Computed values

Formula  System  Theory  Remark  Result
an N dangling bond (backed by two Si) near the interface of Si3N4 on the polar faces of GaN  4.6 Å into the amorphous Si3N4 from interface 2, the N face, (000-1), of GaN against Si3N4  TASK  one site in one model; the glass itself may hold the carrier; the same calculation in HSE06 missed its lab check  0/-1 trap level above the GaN valence band edge 0.82 eV
•N≡Ga3 dangling bond with an added F, near the interface of Al2SiO5 on GaN(0001)  1.2 Å into the GaN from its (000-1) nitrogen-face interface with Al2SiO5 (interface 2)  DFT-HSE06  one site in one model; a metastable level; a lower structure may be missing; the passivant doesn't stay bonded at the defect; the defect moves or rebonds away from this site; the carrier is trapped on other atoms nearby; its depth differs with its charge; this method missed its lab check  +1/-1 trap level above the GaN valence band edge 0.72 eV
N vacancy close to the GaN(1-100)/SiO2 interface  1.7 Å deep in GaN, measured from interface 1, 4-fold coordinated by Ga  DFT-r2SCAN  one site in one model; one charge is only metastable; the defect moves or rebonds away from this site; the same calculation in HSE06 missed its lab check  +1/0 trap level above the GaN valence band edge 3.34 eV
N vacancy with added H and F near the interface of Al2O3 on GaN(0001)  1.5 Å into the GaN from its (0001) gallium-face interface with Al2O3 (interface 1)  TASK  one site in one model; one charge is only metastable; includes a wider rearrangement of the stack; an unsure charge correction; the same calculation in HSE06 missed its lab check  -1/-3 trap level above the GaN valence band edge 3.64 eV; -2/-3 trap level above the GaN valence band edge 3.64 eV